Calculated properties

* gaseous CH3CF3, name: 1,1,1-trifluoroethane: ωB97M-V without VV10//ωB97X-D3(BJ) permanent dipole moment (PDM) 2.34 D, static electronic polarizability (α<sub>xx</sub> + α<sub>yy</sub> + α<sub>zz</sub>)/3 4.48 Å^3
* gaseous AlH2(OSiMe3): PBE0-D3(BJ) interatomic distance between the central aluminum atom and the hydrogen atom of the ligand 1.579 angstrom, interatomic distance between the central aluminum atom and the oxygen atom of the ligand 1.676 angstrom, q(Al) of the central atom, IAO 0.99 e, Bader charge of the central Al atom 2.32 e
* RuO(CH<sub>2</sub>CHCHCH<sub>2</sub>) on Ru(0001): rev-vdW-DF2 length of the Ru–O bond in the adsorbed state 1.84 angstrom
* monoclinic zirconia, Cl atom occupying an O lattice site, charge -1, on the O site with 3 Zr at 2.05 to 2.16 Å, atom: Cl with 4 Zr at 2.44 to 3.18 Å and 9 O at 2.64 to 3.10 Å, part of the defect: DFT (r2SCAN) ground-state partial charge on chlorine from Bader analysis -0.70 e
* non-crystalline In–Ga–Zn oxide with [In]:[Ga]:[Zn] = 1:3:6, O atom (bonded to 1 Ga and 3 Zn; 3.69 Å from the defect) at interstitial H (charge -1; as a hydroxyl; nearest metals Ga at 2.3 Å, Zn at 2.4 Å, Zn at 2.7 Å, Zn at 2.8 Å and In at 3.0 Å): LAK on r2SCAN geometries (remark: such values missed their lab check; a learned potential made the glass; metals trap two of the electrons, and in HSE06 such forms are almost never as stable as charge +1) ¹⁷O quadrupole coupling constant (C_Q) -1.46 MHz
* HfZrO4 [Pc], La on Hf's site, polar orthorhombic phase, Hf and Zr in alternate (001) planes, charge +1, spin 1, about C1 symmetry, nucleus: O with 2 Hf at 2.14 to 2.20 Å, 1 Zr at 2.28 Å and 1 O at 2.31 Å, with the most spin: PBEsol on HSE06 geometries (remark: a lower, rearranged state exists; the defect's images may have set the spin's place) isotropic hyperfine interaction with the oxygen-17 nucleus -15.4 MHz, ¹⁷O dipolar hyperfine coupling T (A∥ = a<sub>iso</sub> + 2T) -36.4 MHz, ¹⁷O quadrupole coupling constant -6.56 MHz, integrated spin magnetization in the atom's Voronoi volume 0.473 electrons
* stack of amorphous SiO2 on rutile SnO2(101), int. 2: DFT (r2SCAN) (remark: one small model of the interface; the same calculation in HSE06 missed its lab check) valence band offset (VBM of rutile SnO2 less that of amorphous SiO2) 0.40 eV, conduction band offset (CBM of amorphous SiO2 less that of rutile SnO2) 4.18 eV
* amorphous InGaZnO<sub>4</sub>, 12 O atoms (those within 4 Å of the defect) at an O vacancy (charge +2; the missing O was bonded to 1 Ga and 2 Zn; nearest metals Zn at 2.6 Å, Zn at 2.8 Å, Zn at 2.9 Å, Ga at 2.9 Å and Ga at 3.5 Å): DFT (r2SCAN) (remark: not checked against measurements; a learned potential made the glass; without the cell's charged background, about 0.2 eV higher per unit of positive charge) mean initial-state chemical shift in O 1s binding energy with respect to the same sites in the defect-free host 0.17 eV
* gaseous Ti(NEtMe), name: (ethylmethylamido)titanium: binary-encounter-Bethe (BEB) theory on Hartree-Fock orbitals with an ωB97M-V threshold (remark: not checked against measurements; Hartree-Fock's electronic state may differ from DFT's; a ground state's spin is unsure) total electron impact ionisation cross-section at 8 eV 0.984 Å², total electron impact ionisation cross-section at 10 eV 1.91 Å², total electron impact ionisation cross-section at 12 eV 2.87 Å², total electron impact ionisation cross-section at 15 eV 4.46 Å², total electron impact ionisation cross-section at 20 eV 7.49 Å², total electron impact ionisation cross-section at 30 eV 11.6 Å²
* the gas-phase ligand exchange Si(CH3)3(N(CH3)2) + AlCl3 → SiCl(CH3)2(N(CH3)2) + Al(CH3)Cl2: CCSD(T)//ωB97X-D3(BJ) (remark: not checked against measurements) enthalpy change from reactants to products at 298 K 20.1 kJ mol⁻¹
* pair of neutral Li and Br atoms in vacuum, pair energy minus the sum of the isolated-atom energies, lowest state found: scalar-relativistic CCSD(T) (remark: not checked against measurements) two-body interaction energy at 0.45 Å separation 350.9 eV, two-body interaction energy at 0.5 Å separation 262.6 eV, two-body interaction energy at 0.6 Å separation 150.6 eV, two-body interaction energy at 0.7 Å separation 91.05 eV, two-body interaction energy at 0.8 Å separation 58.40 eV, two-body interaction energy at 0.9 Å separation 39.34 eV
* fluorine substituting for oxygen in amorphous gallium zinc oxide with Ga:Zn = 5:1, +1 charge state, F as fluoride coordinated to two Ga atoms at 1.95 and 2.00 Å: DFT (r2SCAN) (remark: a learned potential made the glass) highest defect-mode frequency in the harmonic, fixed-host approximation 428 cm-1, Bader effective charge of that F -0.79 e
* pair of neutral Zr and Sn atoms in vacuum, sign convention: + for a positive Sn end, state: lowest found: scalar-relativistic r2SCAN dipole moment with the atoms 0.3 Å apart -1.25 D, dipole moment with the atoms 0.35 Å apart -3.04 D, dipole moment with the atoms 0.4 Å apart 0.75 D, dipole moment with the atoms 0.45 Å apart -1.20 D, dipole moment with the atoms 0.5 Å apart -3.72 D, dipole moment with the atoms 0.6 Å apart -4.63 D
* the gas-phase reaction PtBr3 → PtBr2 + Br: a collision-limit estimate on ωB97M-V//PBE0-D3(BJ) (remark: not checked against measurements; spin-orbit coupling is treated only roughly) log10 of the upper limit to the high-pressure-limit rate constant (s⁻¹) at 200 °C 0.0, log10 of the upper limit to the high-pressure-limit rate constant (s⁻¹) at 300 °C 2.6, log10 of the upper limit to the high-pressure-limit rate constant (s⁻¹) at 400 °C 4.4
* gaseous Nb(NMe2), name: (dimethylamido)niobium: PBE0-D3(BJ)//ωB97X-D3(BJ) (remark: not checked against measurements) IP_vert 6.28 eV, adiabatic ionization energy 6.07 eV, electron affinity (vertical) 0.33 eV, EA_ad 0.37 eV, anion vertical detachment energy 0.37 eV
* monoclinic hafnium oxide, C–Si complex (C<sub>O</sub>–Si<sub>Hf</sub>), charge -2, on the O site with 4 Hf at 2.14 to 2.25 Å, atom: Si with 3 O at 1.67 to 1.80 Å and 1 C at 1.84 Å, part of the defect: PBEsol ΔSCF on r2SCAN geometries (remark: such values missed their lab check; the frozen core may make Si's shifts 10 to 20% too large) Si 2p binding energy minus that of silicon substituting for hafnium in charge state 0 -1.60 eV
* pair of neutral Ag and Cs atoms in vacuum, lowest-energy state found, ratio of the interatomic potential to the unscreened nuclear repulsion: scalar-relativistic r2SCAN (remark: not checked against measurements) screening function Φ(R = 0.8 Å) 0.0155, screening function Φ(R = 0.9 Å) 0.0111, screening function Φ(R = 1 Å) 0.00773, screening function Φ(R = 1.1 Å) 0.00539, screening function Φ(R = 1.2 Å) 0.00377, screening function Φ(R = 1.3 Å) 0.00266
* gas-phase reaction La(NHtBu)3 → La(NHtBu)2 + NHtBu: PBE0-D3(BJ) (remark: not checked against measurements) BDE at 298 K 354.7 kJ mol⁻¹, ΔS<sub>rxn</sub> at 298 K and 1 bar 205 J/(mol K)
* methyl-terminated amorphous SiO<sub>2</sub> with residual OH (2.8 Si-CH<sub>3</sub> and 1.4 OH per nm²), a model of SiOCH, reaction O-H* + Ru(tmm)(CO)3 → O-Ru(CO)3(tmm·H)* (Ru(tmm)(CO)3 = tricarbonyl(trimethylenemethane)ruthenium) at a full inhibitor layer of butyltrihydroxysilane (bound by Si(nBu)(OH)3 → SiC4H11O3* + H*; 2.8 per nm²), surface cell area 1.45 nm²: HSE06-D3(BJ)//r2SCAN+rVV10 (remark: not checked against measurements; one patch of a glass that a learned potential made; the slab may have a lower form) ΔE, separated reactants → adsorbed products 0.99 eV
* ScRuSi [P-62m, No. 189], structure optimized with r2SCAN: r2SCAN + Boltzmann transport with a constant mean free path (remark: not checked against measurements) transverse orbital magnetoresistance Δρ/ρ at Bλ = 100 T nm (averaged over three axes) 1.6 %, transverse orbital magnetoresistance Δρ/ρ at Bλ = 1000 T nm (averaged over three axes) 53 %, ordinary (orbital) longitudinal magnetoresistance averaged over three axes at a field–mean-free-path product of 100 T nm 0.96 %, ordinary (orbital) longitudinal magnetoresistance averaged over three axes at a field–mean-free-path product of 1000 T nm 28 %
* protonolysis reaction SiCl<sub>4</sub>(g) + HN(CH<sub>3</sub>)<sub>2</sub>(g) → SiCl<sub>3</sub>N(CH<sub>3</sub>)<sub>2</sub>(g) + HCl(g): ωB97X-D3(BJ) distance between the Si and Cl atoms of the reacting bond in the first reactant 2.02 angstrom, MBO(Si–Cl) for the reacting bond in the first reactant 1.25, net charge on the Si atom in reactant 1 by Hirshfeld partitioning 0.34 e, bond distance d(H–N) (reactant 2, reacting bond) 1.01 angstrom, Mayer bond order of the reacting H-N bond in the second reactant 0.98
* ethyl mercaptan adsorbed on the clean (0001) surface of titanium, coverage 0.84 per nm², reacted: split into C2H5S (on Ti) and H (on Ti), 1 S-H bond opened: rev-vdW-DF2 (remark: the same calculation in r2SCAN+rVV10 missed its lab check; the program warned about an electronic state; other products may be lower) reactive adsorption energy E<sub>ads</sub> vs. gas-phase adsorbate (more negative = stronger binding) -4.14 eV
* amorphous Si3N4 with 4.3 NH2 and 4.3 NH per nm², reaction [C2H3O2]* + Mo(PhEt)2 → [C2H3O2]Mo(PhEt)* + PhEt (Mo(PhEt)2 = bis(ethylbenzene)molybdenum) at a full inhibitor layer of acetic acid (bound by AcOH + NH2* → C2H3O2* + NH3; 4.3 per nm²), less one molecule per cell,, 1.16 nm² cell, gas at 10 Pa: transition-state theory on ωB97M-V//r2SCAN+rVV10 (remark: not checked against measurements; from a constrained structure, not a true saddle; its edge-sharing tetrahedra may be unusually reactive; one patch of a glass that a learned potential made; the constraint may raise the top; the slab has a lower form; with estimated vibrations) log10 of the net turnover frequency in s⁻¹ at 150 °C, neglecting competing reactions -15.9, log10 of the net turnover frequency in s⁻¹ at 250 °C, neglecting competing reactions -13.3, log10 of the net turnover frequency in s⁻¹ at 350 °C, neglecting competing reactions -11.6
* nickel (Ni) [Fm-3m, No. 225], migration of the Ru<sub>Ni</sub>–V<sub>Ni</sub> pair, path: the lowest for long-range travel: RPBE (remark: a rival form or path lies close; this method missed its lab check) minimum eigenvalue of ΔP<sub>ij</sub> = P<sub>ij</sub>(saddle) − ⟨P<sub>ij</sub>(ground state)⟩, averaged over orientations, P being the elastic dipole tensor (positive for expansion) -3.6 eV, intermediate principal value of the saddle-point elastic dipole tensor relative to the orientation-averaged ground state (positive = expansive) 0.8 eV, highest principal value of the activation elastic dipole tensor (saddle point minus orientation-averaged ground state, positive for expansion) 7.0 eV
* wz-CoO(0001) with 5.7 bridging OH nm⁻², as a model of the native oxide on cobalt, reaction SiMe3(NMe2) → SiMe3* + NMe2* (SiMe3(NMe2) = (dimethylamino)trimethylsilane), surface cell area 1.40 nm²: HSE06-D3(BJ)//r2SCAN+rVV10 (remark: not checked against measurements) ΔE, separated reactants → adsorbed products -0.77 eV
* 5-layer stack of MoS2 in AbA BcB CaC AcA BaB stacking, stacking listed bottom to top, anions in uppercase: r2SCAN+rVV10 (remark: not checked against measurements) vacuum-aligned VBM at Γ (upper-side vacuum) -5.486 eV, wavefunction weight on layer 1 from the bottom at the valence band edge E<sub>v</sub> 3 %, wavefunction weight on layer 2 from the bottom at the valence band edge E<sub>v</sub> 20 %, wavefunction weight on layer 3 from the bottom at the valence band edge E<sub>v</sub> 40 %, wavefunction weight on layer 4 from the bottom at the valence band edge E<sub>v</sub> 31 %, wavefunction weight on layer 5 from the bottom at the valence band edge E<sub>v</sub> 6 %
* Sc<sub>3</sub>NiC<sub>4</sub> [Immm, No. 71], r2SCAN-relaxed structure, a < b < c: PBEsol + Boltzmann transport with a constant mean free path (remark: the same calculation in r2SCAN missed its lab check; the mean Hall coefficient's sign depends on the scattering that is assumed; so anisotropic that a polycrystal's value can lie far from the mean) ordinary Hall coefficient R<sub>0</sub> at 295 K in a weak field parallel to a (negative for electron-like carriers) -6.46 ×10⁻¹⁰ m³/C, ordinary Hall coefficient for B ∥ b and ω<sub>cτ</sub> ≪ 1 at 295 K (R<sub>H</sub> < 0 for electrons) 1.18 ×10⁻¹⁰ m³/C, weak-field ordinary Hall constant at 295 K for a c-axis field (positive if hole-like) 3.44 ×10⁻¹⁰ m³/C, orientationally averaged weak-field ordinary Hall coefficient at 295 K -0.613 ×10⁻¹⁰ m³/C
* ZrO<sub>2</sub>:Ba (Pca2₁, 3.12% cation-site substitution, 1.56% of O sites vacant for charge balance), +2% biaxial strain relative to the polar phase's (111) plane, lowest-energy orientation for this phase, one Zr<sub>31</sub>BaO<sub>63</sub> SQS cell: DFT (LDA) (remark: not checked against measurements) relative energy (polar Pca2_1 film = 0) 0.0 meV per formula unit
* Pca2₁ Hf<sub>0.5</sub>Zr<sub>0.5</sub>O<sub>2</sub> with 6.25% Ce on the cation sites, zero stress, single Hf<sub>15</sub>Zr<sub>15</sub>Ce<sub>2</sub>O<sub>64</sub> SQS cell, homogeneous polarization switching with polar and spacer layers interchanged: HSE06 on r2SCAN+rVV10 geometries (remark: not checked against measurements; may be too low, as this method's own top may lie elsewhere; another path to the same state is lower) transition-state energy for polarization switching, relative to the initial polar state 41.2 meV per formula unit
* pair of neutral Ar and Ru atoms in vacuum, head-on approach along the lowest potential curve found, at the stated c.m. energy: scalar-relativistic Hartree-Fock (remark: not checked against measurements) classical turning point at 1000 eV 0.564 angstrom, classical turning point at 3000 eV 0.3856 angstrom
* H atom transfer from adsorbed N(CH<sub>3</sub>)<sub>2</sub> to the Si-terminated CoSi<sub>2</sub>(111) surface, leaving CH<sub>3</sub>NCH<sub>2</sub>*: harmonic transition-state theory on RPBE//rev-vdW-DF2 log10 of the forward rate constant in s⁻¹ at 200 °C 3.1, log10 of the forward rate constant in s⁻¹ at 300 °C 4.9, log10 of the forward rate constant in s⁻¹ at 400 °C 6.3, log10 of the reverse rate constant in s⁻¹ at 300 °C, per site at unit coverages 7.2
* the gas-phase reaction Ti(MeCp)(NMe2)3 → Ti(MeCp)H(NMe2)2 + MeN=CH2: PBE0-D3(BJ) (remark: not checked against measurements) reaction enthalpy change, ΔH<sub>rxn</sub> (298 K) 177.8 kJ mol⁻¹, ΔS<sub>rxn</sub> at 298 K and 1 bar 172 J/(mol K)